Computed values

the reaction TiBr4* + Si* → TiBr3* + SiBr* on Si-terminated C49-TiSi2(021) (axes a < c < b) was studied in RPBE//rev-vdW-DF2 (remark: this method puts whole depositions too far uphill; the surface itself rearranges), where its ΔE of reaction with adsorbates at infinite separation equals -0.56 eV.
Within LDA on r2SCAN+rVV10 geometries, Y(Hf) substitutional point defect at the 180° domain wall with (100) wall plane in FE orthorhombic Pca2_1 Hf$_{0.5}$Zr$_{0.5}$O$_2$ (with the tetragonal pattern kept and the polar layers in register, cations ordered in planes that alternate along c, charge -1, defect at (0, 0, 0) of the non-polar parent's cell, one defect per 51 Å² of wall) (remark: not checked against measurements; the two domains differ here, though by symmetry they shouldn't; the fixed cell favours places midway through a step; uncorrected for its images' field, which can attract the wall) is found to have an energy of attraction between the defect and the domain wall (negative if they repel) of -0.035 eV.
Within r2SCAN-D4/SMD//B3LYP-D4, the Si–N scission of a water-solvated silicon nitride cluster (Si(OH)F$_2$-NHSiH$_3$) by HF in combination with the H$_3$O⁺ cation (3 further explicit waters, etchant at 1 mol/L, its parts already together, associative path) (remark: this method missed its lab check; no saddle was found, so a constrained structure stands in for it) is found to have a ΔG(separated reactants → Si-N cleavage TS3) at 25 °C of -4.5 kJ/mol.
Within binary-encounter-Bethe (BEB) theory on Hartree-Fock orbitals with an ωB97M-V threshold, gaseous Sn(O2CH) (name: (formato)tin) (remark: not checked against measurements) is found to have a Maxwellian-averaged ionization rate coefficient at an electron temperature of 2 eV of 9.2e-16 m³/s, a Maxwellian-averaged ionization rate coefficient at an electron temperature of 3 eV of 4.3e-15 m³/s, a Maxwellian-averaged ionization rate coefficient at an electron temperature of 5 eV of 1.8e-14 m³/s and a Maxwellian-averaged ionization rate coefficient at an electron temperature of 10 eV of 7e-14 m³/s.